DFT results

Task: estimate the r2SCAN+rVV10 result for a surface Ti atom (bonded to 5 N, and to N of the adsorbate; 0.1 Å below the adsorbate-free surface's top heavy atom) beside intact adsorbed NMe3 on bare TiN(100) (coverage 0.86 per nm²).
Answer: smallest bond length d(Ti–N) 2.08 Å, length of the longest titanium–nitrogen bond 2.13 Å and length of the Ti-N bond to the adsorbed species 2.45 Å